{"formula": "3C-silicon carbide", "sg": "F-43m, #216", "case": "Fe_C, charge +3, 3 unpaired electrons, Fe relaxed off the site, like an interstitial beside a vacancy", "xc": "HSE", "remark": "from a small supercell, whose images affect the defect strongly", "iron–carbon separation (3 closest C atoms neighbouring Fe or its initial position) [Å]": 2.05, "spring constant for stretching between iron and each of the 3 closest carbon atoms adjacent to it or to its initial position [eV/Å²]": 7.0, "iron–silicon separation (3 closest Si atoms neighbouring Fe or its initial position) [Å]": 2.22, "spring constant for stretching between iron and each of the 3 closest silicon atoms adjacent to it or to its initial position [eV/Å²]": 11.1, "interatomic distance between Fe and the 4th nearest of the silicon atoms neighboring it or its starting position [Å]": 3.51, "Fe–Si stretching force constant for the 4th nearest Si among the neighbors of Fe and of its initial site [eV/Å²]": -0.5}